DFT results

1. monoclinic potassium cadmium chloride (K2CdCl4) [No. 12], (100) surface, 17.2 Å thick film: r²SCAN-L calculated band gap 4.05 eV
2. rhombohedral intermetallic Zr6Fe7 [No. 166]: DFT-PBEsol calculated band gap 0.00 eV
3. rhombohedral ordered Mg0.4Cd0.6S0.8Se0.2(11-20) surface [No. 160], 6.2 Å thick film: DFT-HSE06 calculated band gap 3.08 eV
4. hexagonal silver selenide (Ag5Se) [No. 189], (10-10) surface, 17.5 Å thick film: rMS-RPBEl calculated band gap 0.00 eV
5. Rh2Co, (0001) film, about 13 Å thick ({111} on the underlying cubic axes), with Ir for the outermost Rh: DFT-r2SCAN calculated band gap 0.00 eV
6. tetragonal rubidium cadmium chloride (Rb3Cd2Cl7) [No. 139], (100) surface, 7.8 Å thick film: HISS+SOC calculated band gap 4.57 eV
7. orthorhombic lanthanum yttrium phosphide (LaY4P5) [No. 71], (010) surface, 11.4 Å thick film: DFT-r2SCAN calculated band gap 0.00 eV
8. rhombohedral iron antimonide (Fe2Sb3) [No. 167], (10-11) surface, 10.4 Å thick film: PBEsol+DMFT calculated band gap 0.00 eV
9. monoclinic lanthanum scandium nickel sulfide (LaScNiS3) [No. 11], (010) surface, 9.3 Å thick film: DFT-PBEsol calculated band gap 0.00 eV
10. orthorhombic ordered SrBiCuS2Te0.5Se0.5 [No. 38]: DFT-PBEsol calculated band gap 0.81 eV
11. orthorhombic nickel palladium germanide (Ni5PdGe3) [No. 38]: DFT-r2SCAN calculated band gap 0.00 eV
12. monoclinic intermetallic Pt3Sn4 [No. 12]: HISS calculated band gap 0.00 eV
13. Fe6Co5Ni [P-3m1], (10-10) surface, 10.3 Å film: DFT-PBEsol calculated band gap 0.00 eV
14. tungsten nickel silicide (WNiSi), (001)-oriented film, film thickness ~10 Å, plane indexed on the ordered lattice: DFT-PBEsol calculated band gap 0.00 eV
15. monoclinic ordered AlP0.25As0.25Sb0.5(010) surface [No. 8], 4.1 Å thick film: HSEsol calculated band gap 2.32 eV
16. hexagonal intermetallic VSn2(0001) surface [No. 180], 9.7 Å thick film: DFT-HSE06 calculated band gap 0.00 eV